DFT results

Cu2MnHfS4 [I-42m] was studied in r2SCAN and PBEsol+U (remark: signs depend on the cell's orientation), where its e14 equals 0.10 C m⁻² and its e36 equals 0.14 C m⁻². Within DFT (r2SCAN), RbGa3(SeO3)2F6 [P63mc] (remark: signs depend on the cell's orientation) is found to have an e15 of 0.17 C m⁻², an e31 of 0.16 C m⁻² and an e33 of 0.11 C m⁻². Within DFT (r2SCAN), half-Heusler VCoSn [F-43m] (remark: signs depend on the cell's orientation) is found to have an e14 of -2.79 C m⁻². BaCuTeO6 [P312] was studied in r2SCAN and HSE06 (remark: signs depend on the cell's orientation), where its e14 equals -0.10 C m⁻² and its e22 equals -0.46 C m⁻². Within r2SCAN+rVV10 and r2SCAN, BaSn3S4 [Pm] (remark: signs depend on the cell's orientation) is found to have an e31 of -0.29 C m⁻², an e32 of 0.29 C m⁻², an e33 of 0.22 C m⁻² and an e35 of 0.13 C m⁻². beta-Be(OH)2 was studied in DFT (r2SCAN) (remark: signs depend on the cell's orientation), where its e14 equals 0.34 C m⁻², its e25 equals 0.26 C m⁻² and its e36 equals 0.46 C m⁻². Within DFT (r2SCAN), SrCaZnAsP [Cmc21] (remark: signs depend on the cell's orientation) is found to have an e15 of 0.17 C m⁻², an e24 of 0.38 C m⁻², an e31 of 0.16 C m⁻², an e32 of 0.72 C m⁻² and an e33 of -1.10 C m⁻². Within r2SCAN+rVV10 and r2SCAN, Ba2SrBi2 [Cmc2_1] (remark: signs depend on the cell's orientation) is found to have an e15 of 0.20 C m⁻², an e24 of -0.02 C m⁻², an e31 of 0.31 C m⁻², an e32 of -0.24 C m⁻² and an e33 of 0.38 C m⁻². MgCdZn2S4 [I-42m] was studied in DFT (r2SCAN) (remark: signs depend on the cell's orientation), where its e14 equals 0.26 C m⁻² and its e36 equals 0.18 C m⁻². Within r2SCAN+rVV10 and r2SCAN, AgMg2GaSe4 [I-42m] (remark: signs depend on the cell's orientation) is found to have an e14 of -0.21 C m⁻² and an e36 of -0.16 C m⁻². AsOF3 [P1] was studied in r2SCAN+rVV10 and r2SCAN (remark: signs depend on the cell's orientation), where its e21 equals 0.04 C m⁻², its e22 equals 0.25 C m⁻², its e23 equals 0.03 C m⁻², its e24 equals 0.04 C m⁻², its e25 equals 0.00 C m⁻² and its e26 equals 0.00 C m⁻². 4H-ZnS [P6_3mc] was studied in DFT (r2SCAN) (remark: signs depend on the cell's orientation), where its e15 equals -0.09 C m⁻², its e31 equals -0.11 C m⁻² and its e33 equals 0.16 C m⁻². Within r2SCAN+U+rVV10 and HSE06, Mn2VO9 [P2_1] (remark: signs depend on the cell's orientation) is found to have an e14 of -0.07 C m⁻², an e16 of 0.35 C m⁻², an e21 of 0.11 C m⁻², an e22 of 0.29 C m⁻², an e23 of 0.16 C m⁻² and an e25 of -0.02 C m⁻². Within r2SCAN+rVV10 and r2SCAN, ZnGaAlTe2Se2 [P1] (remark: signs depend on the cell's orientation) is found to have an e11 of 0.05 C m⁻², an e12 of 0.02 C m⁻², an e13 of 0.01 C m⁻², an e14 of -0.05 C m⁻², an e15 of 0.02 C m⁻² and an e16 of -0.01 C m⁻². Within r2SCAN+U and HSE06, Fe-langasite Sr3Fe3SbSi2O14 (remark: signs depend on the cell's orientation) is found to have an e11 of -0.52 C m⁻² and an e14 of -0.01 C m⁻². Cu3GaAl2Se6 [C2] was studied in DFT (r2SCAN) (remark: signs depend on the cell's orientation), where its e14 equals 0.02 C m⁻², its e16 equals -0.03 C m⁻², its e21 equals -0.01 C m⁻², its e22 equals 0.00 C m⁻², its e23 equals 0.01 C m⁻² and its e25 equals 0.01 C m⁻².